First-principles data

Task: estimate the r²SCAN result for cubic TaO (tantalum(II) oxide) (Pm-3m).
Answer: mass per unit volume 13.17 g/cc, E<sub>compound</sub> − E<sub>competing</sub> phases 23 meV atom⁻¹, atomisation energy per atom 7.56 eV/atom and Fermi-level density of states 0.27 per eV per atom

Q: What does r2SCAN+rVV10 give for 1T-titanium(IV) selenide (P-3m1)?
A: The magnetic moment is 0.00 μB per atom.

Task: estimate the r2SCAN+rVV10 result for triclinic Zr<sub>2</sub>WSe<sub>7</sub> (P1).
Answer: mass per unit volume 6.59 g/cc, E<sub>compound</sub> − E<sub>competing</sub> phases 50 meV atom⁻¹ and atomisation energy per atom 5.03 eV/atom

Task: estimate the r²SCAN result for triclinic SrMo<sub>2</sub>O<sub>6</sub> (P-1).
Answer: mass per unit volume 5.18 g/cc, E<sub>compound</sub> − E<sub>competing</sub> phases 37 meV atom⁻¹, atomisation energy per atom 5.86 eV/atom and Fermi-level density of states 0.06 per eV per atom

Q: What does r2SCAN+rVV10 give for VTe2 (Pnnm)?
A: The heat of formation is -0.53 eV/atom.

Task: estimate the r2SCAN+rVV10 result for tetragonal CdSn<sub>2</sub>As<sub>2</sub> (I4<sub>1</sub>/amd).
Answer: heat of formation -0.09 eV/atom

Task: estimate the r2SCAN+U result for triclinic MnRuF<sub>5</sub> (P-1).
Answer: largest site-resolved magnetic moment 4.17 μ_B, saturation magnetic polarisation J<sub>s</sub> 0.00 T and min(E<sub>non</sub>-FM) − E<sub>FM</sub> -8.3 meV per magnetic atom

Task: estimate the r2SCAN+U result for hexagonal Fe<sub>2</sub>O<sub>3</sub> (diiron trioxide) (P6<sub>3</sub>/mmc).
Answer: magnetic moment 0.00 μB per atom
As measured, Fe2O3 (γ (spinel structure), Fd-3m) has a saturation moment per atom of 0.472 μB (1.3 to 4.2 K, ballistic magnetisation).